First-principles data

With HSE06, we obtain for BaGdCuO2(BO3) (P4bm, #100) a calculated electronic band gap of 2.90 eV.